Computed values

WReSeS3, 2D sheet, uniaxial strain of -1% parallel to the shortest primitive vector; DFT (PBEsol) (remark: doubtful); work function: 4.22 eV
TiSn3Se8 (titanium tin selenide), 2D sheet, in-plane uniaxial ε = -0.75%, ⊥ shortest lattice translation; DFT (PBEsol); work function: 5.69 eV
HfSnTeS3, sheet; HISS (remark: doubtful: this k-mesh is coarse for a metal); work function: 5.84 eV
Re2S2SeTe, 2D sheet; DFT (LDA) (remark: doubtful); work function: 4.59 eV
MoReS4 (molybdenum rhenium sulfide), 2D sheet; DFT (LDA); work function: 4.65 eV
ReMoTe4 (rhenium molybdenum telluride), 2D sheet; rSCAN; work function: 4.51 eV
PdNb2Se6 (palladium niobium selenide), 2D sheet; DFT (LDA); work function: 5.51 eV
Ge2S3Te, sheet, -0.8% biaxial strain in its plane; DFT (LDA) (remark: doubtful); work function: 5.36 eV
TaMoS2Se2, sheet; BEEF-vdW (remark: doubtful); work function: 6.13 eV
Ga2Sb2STe5, 2D sheet; DFT (PBEsol) (remark: doubtful); work function: 4.74 eV
vanadium oxymonochloride, 2D sheet, +1.2% in-plane biaxial strain; DFT (LDA); work function: 5.35 eV
titanium(IV) selenide, 2D sheet; DFT (LDA); work function: 5.50 eV